With PET-OMat-S (machine-learned potential), we obtain for Hf3Mn5Zn2 (Amm2) a mean atomic volume of 14.8 Å3/atom.
Calculations on PbMoF6 (#149) (ε_[0001] = -3%, uniaxial) with CHGNet 0.3.0 (machine-learned potential) yield a total energy per atom referenced to zero strain of 0.881 meV per atom and an axial stress under uniaxial loading (tensile positive) of -0.363 GPa.
Calculations on inverse Heusler Mn2CoGe (#216) with TM (remark: doubtful) yield an electronic density of states near the Fermi level (within about 0.2 eV) of 0.717 states/eV per atom, a mean magnitude of the group velocity on the Fermi surface of 1.502 10⁵ m/s, a spin polarisation in the vicinity of the Fermi level of 99.83 % and a largest atomic spin magnetic moment of 2.755 μ_B.
Calculations on Ba2MnSe4 (#139) with r2SCAN (remark: not the ground state) yield a net spin moment of 0.00 μ_B/atom.
Calculations on Pt2PbGa2 (P63/mmc) with PET-MAD-S 1.6 (machine-learned potential) yield a C44 of 52.52 GPa, a VRH Poisson's ratio of 0.351, an isotropic aggregate VP of 3.483 km s⁻¹, a polycrystalline transverse sound velocity of 1.670 km s⁻¹ and a Debye temperature derived from elastic moduli of 207.6 K.
With HSE06, we obtain for TiMoN2 (#166) an electronic density of states near the Fermi level (within about 0.2 eV) of 0.344 states/eV per atom and a mean magnitude of the group velocity on the Fermi surface of 7.059 10⁵ m/s.
With r²SCAN0, we obtain for C5H13N3O3 (#2) ((001)-plane biaxial strain: +2%) a theoretical VBM–CBM gap of 6.80 eV.
Calculations on ZrIrNiSn (#160) (ε_[11-20] = -2.4%, uniaxial) with HSE06 yield a theoretical VBM–CBM gap of 0.00 eV.
With rev-vdW-DF2, we obtain for LiLuNiPb (#216) (remark: doubtful: the gap is so narrow that the bands may be inverted) a conduction-band effective mass of 0.64 m0.
Calculations on MoPd8 (#139) ((001)-plane biaxial strain: +0.75%) with r2SCAN (remark: doubtful: the average over energy may be far from the value at the Fermi level itself, and can even change the other way) yield an electronic density of states near the Fermi level (within about 0.2 eV) of 0.808 states/eV per atom.
With MS-B86bl, we obtain for Mg4ZrTaFe2Rh8 (#139) a net spin moment of 0.56 μ_B/atom.
With PET-MAD-S 1.6+D3(BJ) (machine-learned potential), we obtain for CI5NS2 (#2) (remark: doubtful: it relaxed to a cell whose proportions differ from the given one's by over 8%) a wavenumber of the lowest-lying optical phonon at the Brillouin zone centre (negative if imaginary) of 15.87 cm-1.